Simulation summary

According to DFT (PBEsol), BiSbV2O8 (space group P422) (remark: doubtful: the cell and its end members may not have kept one structure) has a ΔE_mix vs. P4/nbm BiVO4 and P4/nbm SbVO4 of 3.749 meV per atom.